Simulation summary

| crystal | space group | system | method | work function [eV] |
|---|---|---|---|---|
| (010) Ca3Bi4 surface | Cmcm, #63 | - | r²SCAN | 4.07 |
| (112) VNi5Cu2 surface | I4/mmm, #139 | spin polarization neglected | r²SCAN | 4.72 |
| (101) RbAu3Ga2 surface | Pnma, #62 | - | r²SCAN | 2.94 |
| (103) Sc3SbTe2 surface | Immm, #71 | - | r²SCAN+rVV10 | 3.50 |
| (10-11) HfSn2 surface | P6_222, #180 | - | r²SCAN | 4.31 |
| (01-15) Zn3Al2 surface | R-3m, #166 | - | r²SCAN | 4.11 |
| (001) HfIrZn surface | Pnma, #62 | - | r²SCAN | 3.79 |
| (101) HfCuSi surface | Pnma, #62 | - | r²SCAN | 4.58 |
| (110) Fe5Co4Ge surface | C2/m, #12 | - | r²SCAN | 4.46 |
| Nb2MoB2 | P4/mbm | (211) surface | r²SCAN | 4.07 |
| (310) Ti5ON4 surface | I4/m, #87 | - | r²SCAN | 2.58 |
| (103) La3Ge2Cl surface | Immm, #71 | - | r²SCAN | 3.23 |
| (111) Ti3PdAl4 surface | P4/mmm, #123 | - | r²SCAN | 4.27 |
| (01-12) Pd2In3 surface | P-3m1, #164 | - | r²SCAN+rVV10 | 4.60 |
| SrPtGe | P213 | (110) surface | r²SCAN+rVV10 | 2.64 |
| (10-12) V2SnC MAX phase surface | - | - | r²SCAN | 3.86 |